When a Pd3Se(1 1 1) slab [Cmcm] is calculated with DFT (r2SCAN), the surface energy σ is 0.87 J/m^2. When a Mg2N8Si5(1 2 1) slab [P21] is calculated with DFT (r2SCAN), the surface energy σ is 2.18 J/m^2. We ran DFT (r2SCAN) on a Co3Mo2Si(10-10) slab [P63/mmc] and found that its surface energy σ is 2.88 J/m^2. We ran r²SCAN+rVV10 on a stannite CdCu2S4Sn(0 0 1) slab (remark: may be polar) and found that its surface energy σ is 1.19 J/m^2. When a Cu2GeSe3(0 0 1) slab [Cc] is calculated with DFT (r2SCAN), the surface energy σ is 0.35 J/m^2. We ran r²SCAN+rVV10 on the (201) surface of Y3ThP4 [Cmmm] and found that its surface energy σ is 1.00 J/m^2. When an In3Pd2Sc3(10-10) slab [P-62m] is calculated with DFT (r2SCAN), the surface energy σ is 1.25 J/m^2. We ran DFT (r2SCAN) on the (121) surface of CaTi2O5 [Pbam] and found that its surface energy σ is 1.15 J/m^2. When the (100) surface of La2AlGe2 [C2/c] is calculated with r²SCAN+rVV10, the surface energy σ is 0.97 J/m^2. When a Hg8NiTe12Zn3(0 1 1) slab [P1] is calculated with r²SCAN+rVV10, the surface energy σ is 0.31 J/m^2. We ran DFT (r2SCAN) on the (121) surface of CaNbO3 [Pnma] and found that its surface energy σ is 1.43 J/m^2. We ran DFT (r2SCAN) on a RuSb16Si7Zn8(1 0 3) slab [I-4] (remark: may be polar) and found that its surface energy σ is 0.66 J/m^2. We ran DFT (r2SCAN) on an AgI3In2(1 0 2) slab [Pnma] and found that its surface energy σ is 0.11 J/m^2. We ran DFT (r2SCAN) on the (11-2) surface of AgHgGaS3 [Cm] and found that its surface energy σ is 0.34 J/m^2. When an As8Ga9N(1 0 0) slab [P1] is calculated with DFT (r2SCAN), the surface energy σ is 0.79 J/m^2. When a Bi3InO6(0 1 0) slab [Cmc21] is calculated with DFT (r2SCAN), the surface energy σ is 0.47 J/m^2.